Pb2TiSnO6 (space group I4mm, tetragonal), +1% biaxial strain in the (001) plane by revPBE -> volume 15.7 Å³/atom
VPd3Ni2SiGe2 (space group Pm, monoclinic), +2.4% biaxial strain in the (001) plane by SevenNet-0 (machine-learned potential) -> volume 14.0 Å³/atom